Calculated properties

ZnAl2SnO6 (space group R3), neutral Al vacancy (site 1 of 2), 40-atom cell, from the pure elements; mBEEF (remark: doubtful: it includes the strain energy of another functional's geometry); formation energy 11.79 eV
La₃Pt₃InSn₂ (space group Amm2, #38); BEEF-vdW; mean density of states in a window of roughly ±0.4 eV centred on E_F 0.477 states/eV per atom
Fe₃Co₄ (space group R-3m, #166), neutral cobalt vacancy (site 1 of 2), supercell of 28 atoms; TM; mean density of states in a window of roughly ±0.4 eV centred on E_F 0.637 states/eV per atom; DOS spin polarization near E_F -48.18 %; net spin magnetization integrated over the cell 58.53 μB; maximum spin magnetic moment on a single atom 2.802 μB
Ba2RhPdGa (space group P4/nmm), (101) surface, 8.5 Å film; DFT-HSE06; computed VBM–CBM gap 0.00 eV